[CCSD(T)//ωB97X-D3(BJ)] gas-phase dissociative ionization e⁻ + SbH2(NEtMe) → SbH2 + NEtMe⁺ (rearranged) + 2 e⁻ (remark: not checked against measurements): thermodynamic threshold (T = 0 K) = 7.27 eV
[CCSD(T)//ωB97X-D3(BJ)] gas-phase dissociative ionization e⁻ + SeH(OtBu) → SeH⁺ + OtBu + 2 e⁻ (remark: not checked against measurements): thermodynamic threshold (T = 0 K) = 12.02 eV
[ωB97M-V//ωB97X-D3(BJ)] WSF⁻ + F dissociation channel of electron attachment to an isolated WSF2 molecule (remark: not checked against measurements; a ground state's spin is unsure): thermodynamic threshold (T = 0 K) = 3.97 eV
[ωB97M-V//ωB97X-D3(BJ)] BBr⁻ + F dissociation channel of electron attachment to an isolated BFBr molecule (remark: not checked against measurements): thermodynamic threshold (T = 0 K) = 5.28 eV
[r2SCAN-D4//ωB97X-D3(BJ)] gas-phase ion-pair formation e⁻ + SnMe2(SiH3) → SnMe(SiH3)⁺ (rearranged) + CH3⁻ + e⁻ (remark: not checked against measurements): thermodynamic threshold (T = 0 K) = 8.97 eV
[PBE0-D3(BJ)//ωB97X-D3(BJ)] gas-phase dissociative ionization e⁻ + Ni(CO)2(NMe3) → Ni(CO)(NMe3) + CO⁺ + 2 e⁻ (remark: not checked against measurements): thermodynamic threshold (T = 0 K) = 15.27 eV
[ωB97M-V//ωB97X-D3(BJ)] the gas-phase ion-pair formation e⁻ + HfCp2Cl → HfCpCl⁺ + Cp⁻ + e⁻ (remark: not checked against measurements): thermodynamic threshold (T = 0 K) = 9.30 eV
[PBE0-D3(BJ)//ωB97X-D3(BJ)] gas-phase ion-pair process e⁻ + Sc(SH)2 → Sc(SH)⁺ + SH⁻ + e⁻ (remark: not checked against measurements): thermodynamic threshold (T = 0 K) = 7.90 eV
[CCSD(T)//ωB97X-D3(BJ)] gas-phase electron-impact dissociative ionization e + InBr3 → InBr2⁺ + Br + 2e (remark: not checked against measurements): thermodynamic threshold (T = 0 K) = 10.96 eV
[ωB97M-V//ωB97X-D3(BJ)] CF3⁻ + F dissociation channel of electron attachment to an isolated CF4 molecule (remark: not checked against measurements): thermodynamic threshold (T = 0 K) = 3.76 eV
[PBE0-D3(BJ)//ωB97X-D3(BJ)] gas-phase dissociative ionization e⁻ + Si(tBu)F2 → Si(tBu)F⁺ + F + 2 e⁻ (remark: not checked against measurements): thermodynamic threshold (T = 0 K) = 13.10 eV
[PBE0-D3(BJ)//ωB97X-D3(BJ)] dipolar dissociation (DD) channel e⁻ + COS → S⁻ + [CO]⁺ + e⁻ (gas phase) (remark: not checked against measurements): thermodynamic threshold (T = 0 K) = 15.40 eV
[r2SCAN-D4//ωB97X-D3(BJ)] the gas-phase ion-pair formation e⁻ + RhCp(CO)(N2) → RhCp(N2)⁻ + CO⁺ + e⁻ (remark: not checked against measurements): thermodynamic threshold (T = 0 K) = 14.95 eV
[CCSD(T)//ωB97X-D3(BJ)] gas-phase ion-pair formation e⁻ + ScCl2(NHMe) → ScCl(NHMe)⁺ + Cl⁻ + e⁻ (remark: not checked against measurements): thermodynamic threshold (T = 0 K) = 8.13 eV
[CCSD(T)//ωB97X-D3(BJ)] the gas-phase dissociative electron attachment e⁻ + SnCl(OEt) → Sn(OEt)⁻ + Cl (remark: not checked against measurements): thermodynamic threshold (T = 0 K) = 3.19 eV
[ωB97M-V//ωB97X-D3(BJ)] gas-phase dissociative electron attachment e⁻ + n-C3F7OCF=CF2 → n-C3F7 + CF2CFO⁻, parent molecule: perfluoro(propyl vinyl ether) (remark: not checked against measurements): thermodynamic threshold (T = 0 K) = 0.14 eV